When Rh(CH2CHCH2)3 on the (111) surface of rhodium precovered with 7.6 CO species per nm² (surface cell area 1.57 nm²) is calculated with r2SCAN+rVV10//rev-vdW-DF2 (remark: the same calculation in rev-vdW-DF2 missed its lab check on clean surfaces; an adsorbed state may be short-lived; the slab's lower magnetic state isn't used), the adsorption energy (negative if bound) is -2.48 eV.